1. monoclinic Cd3GeIn2O8 (space group Cm, No. 8), -3% uniaxial strain parallel to [100]: DFT (PBE) m_e* 0.16 m₀
2. HfGeO4 (space group I41/a), -1.5% biaxial strain in the (001) plane: DFT (PBEsol) m_e* 0.73 m₀
3. trigonal Mg3STe2 (space group P3m1, No. 156): DFT (PBEsol) m_e* 0.22 m₀
4. rhombohedral AlAs2In4P3 (space group R3m, No. 160), -1.6% (0001) biaxial strain: DFT (PBE) (remark: doubtful: the gap is so narrow that the bands may be inverted) m_e* 0.04 m₀
5. laurionite (ClHOPb): DFT (LDA) m_e* 0.83 m₀
6. 1T-HfSe2 (space group P-3m1), +0.5% biaxial strain in the (0001) plane: r2SCAN+rVV10 m_e* 0.51 m₀
7. trigonal AlAs2Ga2P (space group P3m1, No. 156), under biaxial strain of +1.5% in the (11-20) plane, other dimensions fixed: SCAN m_e* 0.07 m₀
8. monoclinic Cl6GeK2Sn (space group Pm, No. 6), under biaxial strain of +1.5% in the (100) plane, other dimensions fixed: DFT (LDA) m_e* 0.80 m₀